{"formula": "Cd1 Te1", "sg": "No. 166", "xc": "r²SCAN shifted to the HSE06 gap+SOC", "calculated onset above band gap [eV]": 0.55, "onset of direct absorption at 10 per μm [eV]": 2.58, "direct absorption at 589 nm [per μm]": 1.5, "efficiency of an ideal solar cell 0.5 μm thick by direct absorption [%]": 16.2}
{"formula": "Er1 K4 Se8 Tb3", "sg": "No. 166", "xc": "r²SCAN+rVV10 shifted to the HSE06 gap", "remark": "4f levels left out", "calculated onset above band gap [eV]": 0.78, "onset of direct absorption at 10 per μm [eV]": 3.57, "direct absorption at 589 nm [per μm]": 0.00, "efficiency of an ideal solar cell 0.5 μm thick by direct absorption [%]": 1.3}
{"formula": "Ba6Fe25S27", "sg": "P-4m2", "xc": "r²SCAN shifted to the HSE06 gap", "calculated onset above band gap [eV]": 0.13, "onset of direct absorption at 10 per μm [eV]": 1.15, "direct absorption at 589 nm [per μm]": 37, "efficiency of an ideal solar cell 0.5 μm thick by direct absorption [%]": 26.7}
{"formula": "O6 Sr2 Ta1 V1", "sg": "No. 14", "xc": "r²SCAN+U shifted to the HSE06 gap", "calculated onset above band gap [eV]": 0.58, "onset of direct absorption at 10 per μm [eV]": 2.94, "direct absorption at 589 nm [per μm]": 0.00, "efficiency of an ideal solar cell 0.5 μm thick by direct absorption [%]": 3.5}